We ran GGA-PBEsol on Li₅Mg₃ (space group Cmmm, orthorhombic) and found that its average distance between Li and its 12 nearest neighbours is 3.105 Å.